Computed values

## MgZnO<sub>2</sub> (space group 26, Pmc2₁) with an Hf concentration of 6.6×10²⁰ cm⁻³ on Mg sites (3.12% of them), ordered alloy, periodic array of neutral dopants, at the undoped r2SCAN lattice, no spin-orbit coupling
LAK on r²SCAN geometries results
remark: not checked against measurements
number of free electrons per dopant: 2

## amorphous InGaZnO4 (cooled at 3 K/ps), O atom (neighbours Ga at 1.89 Å (which has 5 O), Zn at 1.95 Å (4 O), In at 2.16 Å (6 O)), defect-free, quenched sample 8, 1 eV broadening, energy scale calibrated to ZnO's measured peak
r²SCAN with a full core hole results
remark: not checked against measurements; a learned potential made the glass
peak cross-section of the O K-edge absorption (1st of 3 peaks): 0.96 Mb
peak cross-section of the O K-edge absorption (2nd of 3 peaks): 0.90 Mb
peak cross-section of the O K-edge absorption (3rd of 3 peaks): 0.39 Mb

## ordered Mg<sub>0.5</sub>Zn<sub>0.5</sub>O (Pmc2<sub>1</sub>, orthorhombic), beryllium-for-magnesium substitution, an ordered alloy, in the growth that favours it most, with chemical potentials relative to the elements of -4.85 eV for Be and -4.85 eV for Mg
r²SCAN with HSE06 band edges + a polaron self-interaction correction results
remark: the host itself is unstable; the chemical potentials are unsure; not checked against measurements
formation energy with Fermi level at valence band top (charge +1): 0.04 eV

## gaseous Ni(N(CH3)2)(acac), acac: acetylacetonate
PBE0-D3(BJ)//ωB97X-D3(BJ) results
remark: the singlet is spin-contaminated, so the true gap may be twice this
energy of the singlet relative to the triplet: 32.7 kJ/mol

## ordered In<sub>0.25</sub>Al<sub>0.75</sub>P (P-43m, cubic), interstitial molybdenum, an ordered alloy
r²SCAN with HSE06 band edges results
remark: a lower state may be missing; such peaks were too low in GaN
emission peak if radiative (hole capture at charge 0): 1.08 eV

## SiH2(NHtBu)2 adsorbed on Si(110), with one H on each top Si atom, coverage 0.60 per nm², intact
r²SCAN+rVV10 results
remark: not checked against measurements
adsorption energy (negative if bound): -0.50 eV

## NiAl3 (Pnma), cementite-type structure, axes c < a < b, in tension along [001], other stresses relaxed
r2SCAN meta-GGA results
lowest phonon frequency (of the zone-centre optical modes, negative if imaginary, at 13.8% tensile strain): 1.89 THz

## reaction Rh(acac)(cod)* → Rh(CH3C(O)CHC(CH2)O)(cod)* + H* on Rh(111) precovered with 4.5 C2H5 per nm², 1.57 nm² cell, acac: acetylacetonate, cod: 1,5-cyclooctadiene
RPBE//rev-vdW-DF2 results
remark: the reactant is unbound in this method, so this means little
activation barrier from the adsorbed reactant: 1.78 eV

## the (20-25)[1-210] symmetric tilt grain boundary in hcp Hf
r2SCAN meta-GGA results
remark: not checked against measurements; a lower structure may exist
work of separation: 3.45 J/m²

## amorphous In-Zn oxide (In:Zn = 1:3), O atom (bonded to 2 In and 2 Zn; 1.75 Å from the defect) at interstitial H (charge -1; as a hydroxyl; nearest metals Zn at 2.5 Å, In at 2.5 Å, Zn at 2.6 Å, In at 2.7 Å and Zn at 2.7 Å)
r2SCAN meta-GGA results
remark: such values missed their lab check; a learned potential made the glass; it may ionize in a larger cell; metals trap two of the electrons, and in HSE06 such forms are almost never as stable as charge +1
quadrupole coupling C_Q of ¹⁷O: 2.33 MHz
field-gradient asymmetry η: 0.26

## In-Ga-Zn oxide (amorphous, 1:3:2 metal atomic ratio), O atom (bonded to 2 Ga and 1 Zn; 3.08 Å from the defect) at an O vacancy holding two H (charge +2; as one H on metal and a hydroxyl; the missing O was bonded to 2 Ga and 2 Zn; nearest metals Zn at 1.5 Å, Ga at 1.9 Å, Zn at 2.2 Å, Ga at 2.3 Å and Ga at 3.3 Å)
HSE06 on r²SCAN geometries results
remark: such values missed their lab check; a learned potential made the glass
quadrupole coupling C_Q of ¹⁷O: 5.22 MHz

## a Ga vacancy near the interface of SiO2 on the polar faces of Al0.25Ga0.75N, 3.2 Å into the Al0.25Ga0.75N from interface 1, the metal face, (0001), of Al0.25Ga0.75N against SiO2, at a site bonded to 4 N, Fermi level at the VBM of Al0.25Ga0.75N, against α-Ga
HISS results
remark: one site in one model; a hybrid's energy for a metal is a doubtful reference; not checked against measurements
formation energy (charge 0): 7.74 eV
formation energy (charge -1): 9.77 eV
formation energy (charge -2): 12.21 eV

## amorphous GaZnO_x (Ga/Zn = 5/1), O atom (bonded to 3 Ga; 3.28 Å from the defect) at an O vacancy (charge 0; the missing O was bonded to 3 Ga; nearest metals Ga at 1.5 Å, Ga at 1.5 Å, Ga at 2.0 Å, Ga at 3.2 Å and Zn at 3.3 Å)
r2SCAN meta-GGA results
remark: such values missed their lab check; a learned potential made the glass
quadrupole coupling C_Q of ¹⁷O: 5.06 MHz
field-gradient asymmetry η: 0.57

## 4H-SiC, complex formed by a magnesium-for-silicon substitution and a magnesium-for-silicon substitution, on the hexagonal site of Si and the quasi-cubic site of Si, net spin 3 μB at charge -1 and 2 μB at charge -2, in a metastable form at charge -2
HISS results
remark: the spin is unsure; the pair isn't bound at some charges
mass-weighted displacement ΔQ between the charge states (-1/-2): 0.87 amu^½ Å
largest displacement of an atom between the charge states (-1/-2): 0.09 Å

## Al(CH<sub>3</sub>)<sub>3</sub>* → Al(CH<sub>3</sub>)<sub>2</sub>* + CH<sub>3</sub>* step on a mixed Al/Rh-terminated RhAl(110) slab carrying 3.0 co-adsorbed PF<sub>3</sub> per nm², 1.01 nm² cell
rev-vdW-DF2 results
remark: this method missed its lab check on clean surfaces' barriers; a bond is so stretched that an adsorbate may be little more than its pieces; an adsorbed state may be short-lived
activation barrier from the adsorbed reactant: 0.06 eV

## InSb (space group F-43m) doped with 2.3×10²⁰ cm⁻³ Be occupying 1.56% of the In sublattice, periodic array of neutral dopants, at the undoped r2SCAN+rVV10 lattice
r2SCAN meta-GGA results
remark: not checked against measurements
mean linear lattice strain if the cell were freed: -0.241 %
linear lattice strain per dopant density: -10.69 Å³
calculated change in the band gap from the dopants' lattice strain alone: 0.044 eV